First-principles data

GGA-PBEsol run on HfTi3CN (Amm2), -2% uniaxial strain along [100] finished: electronic density of states near the Fermi level (within about 0.2 eV) = 0.563 states/eV per atom, energy relative to the unstrained structure = 6.427 meV/atom, uniaxial stress (tension positive) = -7.587 GPa